Within PBEsol+DMFT at 600 K with a fixed double counting, paramagnetic, tetragonal Be5 Mn9 Si13 in I4mm (double counting: fixed, kelvin: 600) is found to have a Sommerfeld constant per formula unit calculated within DMFT of 28.8 mJ/(mol K²). orthorhombic N3 Pa2 V1 in Immm (species: O2) was studied in r²SCAN, where its −ΔE_rxn for O₂ uptake equals 10.98 eV per molecule and its first-step O₂ uptake by mass equals 2.9 %. tetragonal Cs1 Sb1 Zn1 in P4/nmm was studied in GGA-PBE, where its ρ equals 5.05 g/cm³, its energy above the convex hull of competing phases equals 50 meV per atom, its cohesion energy equals 1.85 eV per atom and its N(E_F) equals 0.18 per eV per atom. orthorhombic Cr2 Cs1 F11 in I222 was studied in r2SCAN+U, where its formation energy from the elements equals -2.47 eV per atom. orthorhombic Cr2 Eu4 H3 N5 in Pmmm was studied in r²SCAN, where its B_0 equals 135 GPa. orthorhombic NiTeO₃·H₂O in Ama2 was studied in r2SCAN+U, where its volume per atom equals 11.9 Å³/atom. monoclinic Au1 Cu1 I6 Rb2 in C2/m was studied in HSEsol, where its total magnetic moment per atom equals 0.00 Bohr magnetons per atom. tetragonal Co3 Mn2 Ni1 Sc2 in P-4m2 was studied in r²SCAN, where its ferromagnetic stabilization energy at fixed geometry equals 69.5 meV per magnetic atom, its change in E_AFM − E_FM per 1% volume expansion equals -1.98 meV per magnetic atom, its relative volume excess of the ferromagnetic state over the antiparallel spin state equals -1.30 % and its moment magnitude with parallel spin alignment relative to that with antiparallel alignment equals 1.02. Within r²SCAN, monoclinic Ac2 Ni1 O6 V1 in C2/m (remark: the magnetic order is undecided) is found to have a total magnetic moment per atom of 0.30 Bohr magnetons per atom. trigonal Br1 Cu1 Se3 Y2 in P3m1 was studied in r2SCAN+rVV10, where its total magnetic moment per atom equals 0.00 Bohr magnetons per atom. cubic Ba2 Ge1 Mo1 O6 in Fm-3m was studied in r2SCAN+U, where its total magnetic moment per atom equals 0.00 Bohr magnetons per atom. Within GGA-PBE, orthorhombic Li1 S4 Ta1 Tl2 in Ama2 is found to have a ρ of 5.59 g/cm³ and a cohesion energy of 4.09 eV per atom. tetragonal Br1 Cs5 I4 in P4/m was studied in r2SCAN+rVV10, where its ρ equals 4.61 g/cm³, its energy above the convex hull of competing phases equals 6 meV per atom and its cohesion energy equals 2.97 eV per atom. trigonal Cu1 Gd1 P2 Zn1 in P3m1 was studied in r²SCAN (remark: the magnetic order is undecided), where its total magnetic moment per atom equals 1.40 Bohr magnetons per atom. Within r²SCAN, trigonal Mo1 O4 Tl1 in P-3m1 (no spin) is found to have a calculated smallest valence-to-conduction band separation at the same k-point of 3.48 eV. MgCu2-type SrAl₂ in Fd-3m was studied in GGA-PBE, where its ρ equals 3.31 g/cm³, its energy above the convex hull of competing phases equals 7 meV per atom, its cohesion energy equals 3.08 eV per atom and its N(E_F) equals 0.49 per eV per atom. Experiment gives SrAl2 (orthorhombic, Imma) a density of 3.12 g/cm³.